IrMgNd4 (space group No. 216), (511) face / r²SCAN / specific surface energy 1.03 J m-2
O20SnTi9 (space group No. 12), Au atom occupying a Ti lattice site / r2SCAN, against HSE06's band edges / donor energy level below the bottom of the conduction band 1.75 eV / acceptor charge transition level referenced to the VBM 1.81 eV / deepest defect transition level, from the nearer of the VBM and CBM 1.69 eV
Al3Hf2Ta2 (space group No. 191) / RPBE (remark: −1.79 eV and −1.93 eV on other faces) / RPBE-calculated adsorption energy E_ads for OH -1.683 eV
In7AlP8 (space group F-43m) / the study of doping limits (r2SCAN, against HSE06's band edges) / n-type Fermi-level pinning position below the conduction band edge -0.63 eV / p-type Fermi-level pinning energy above the valence-band maximum -0.19 eV
ordered Ba0.75Sr0.25MoO4 (space group No. 1) / HSE / volume 16.3 A^3/atom
CsTe3YZn (space group No. 63) / r2SCAN+rVV10 / K0 23 GPa
Al3IrTi2 (space group No. 194), (10-10) face / r²SCAN / WF 3.91 eV
Mg11PdSr (space group No. 12) / r²SCAN / shear modulus G 19 GPa / elastic modulus (E) 49 GPa
Ga2Ni4Ti3 (space group No. 164), (11-20) face, spin polarisation off / r²SCAN / specific surface energy 1.97 J m-2
ordered Cd0.8Zn0.2O (space group No. 160), (11-20) face / r²SCAN / IP 5.76 eV
HfS (space group P4/nmm) / r²SCAN / formation enthalpy -1.45 eV atom⁻¹
B6Cr2Li (space group No. 191) / r²SCAN / K0 187 GPa
Er3Mn2Co7 (space group R-3m) / r²SCAN (remark: 4f moments left out) / magnetic moment per atom 1.29 μB per atom
Ir2Mn (space group No. 141) / r²SCAN / volume 13.8 A^3/atom
Hf2MoSi2 (space group No. 127) / r2SCAN, from the Fermi surface / average plasma frequency 2.48 eV
Fe3GaNi4 (space group No. 139), neutral Fe-site vacancy, Fe-rich conditions / r²SCAN / ΔEf 1.37 eV
Al2GeO5 (space group No. 63) / HSE / computed direct band gap 6.11 eV / computed Eg^SOC 6.11 eV / crystal density 4.37 g/cm^3 / formation energy with respect to competing phases 53 meV/atom
ordered Ga0.75Al0.25N (space group No. 6), Tc atom occupying a Ga lattice site / the study of a defect in HSE06 (with r2SCAN's lattice and size correction) / HSE06 donor ionization energy 1.19 eV / min(ET − EV, EC − ET) for the deepest defect level in HSE06 1.66 eV
InLa2Zn5 (space group No. 38) / r²SCAN / formation enthalpy -0.42 eV atom⁻¹
NiO4V (space group No. 12) / r2SCANh / computed band-gap energy 0.70 eV
Y2Rh2Zn (space group Immm) / r2SCAN+rVV10 / volume 19.6 A^3/atom
Ag2PbS3 (space group No. 36) / r²SCAN / shear modulus G 10 GPa / elastic modulus (E) 29 GPa
Dy4NiGa12 (space group Im-3m) / r²SCAN / K0 87 GPa
Al2Se6Zn3 (space group No. 5) / a calculation of effective masses (r2SCAN on HSE06's structure, without spin-orbit coupling) / abs(Ec↑ − Ec↓) 0.00 eV / splitting between the lowest and next conduction bands at the conduction band minimum 0.88 eV / minimum energy spacing between the highest and second-highest valence bands near the band edge 0.01 eV / hole effective mass in the lightest direction 1.13 m₀ / mh* along the heaviest direction 4.33 m₀ / energy separation between the VBM and the opposite-spin valence band edge 0.00 eV
Ge8Ni3Rh (space group No. 221) / r²SCAN / magnetic moment per atom 0.00 μB per atom
CaCu3O12Sn4 (space group No. 204) / r2SCAN+U / maximum local magnetic moment 0.70 μB / volume magnetization μ0M 0.16 T / FM stabilisation energy against the most favourable competing order 1 meV per magnetic atom
D03 TaW3, (110) face / r²SCAN / E_ads(O) from r2SCAN -2.151 eV
ordered Mg0.25Cd0.25Zn0.5Te (space group No. 121) / r2SCAN+rVV10 / shear modulus G 18 GPa / elastic modulus (E) 47 GPa
Ba3FeNb2O9 (space group No. 164), (0001) face / r²SCAN / specific surface energy 0.87 J m-2
PtScY2 (space group No. 62) / r²SCAN / crystal density 6.72 g/cm^3 / formation energy with respect to competing phases 53 meV/atom / cohesive energy 5.23 eV atom⁻¹ / DOS at the Fermi level 1.04 per eV per atom
Cu2GaAlTe4 (space group I-4), (100) surface / the study of adsorption in HSE06+D4 (starting from r2SCAN+rVV10's structures) / HSE06+D4 adsorption energy of hydrogen -0.55 eV
Nowotny–Juza CdLiP / r²SCAN / magnetic moment per atom 0.00 μB per atom